Calculated properties

Compound; Symmetry; Case; Theory; Remark; Smallest-magnitude principal value of the ¹³⁹La hyperfine tensor [MHz]; Intermediate-magnitude principal value of the HFC tensor A(¹³⁹La) [MHz]; Eigenvalue of the ¹³⁹La hyperfine interaction tensor with the largest absolute value [MHz]
hexagonal lanthanum sesquioxide; No. 164; Ge_La-H_i associate, charge +1, spin 1/2, about Cs symmetry, nucleus: La with 7 O at 2.34 to 2.66 Å, 3.45 Å from the atom with the most spin; hybrid DFT (HSE06); "this charge is never the stable one; the isotropic part lacks core polarization"; 14.2; 14.6; 15.9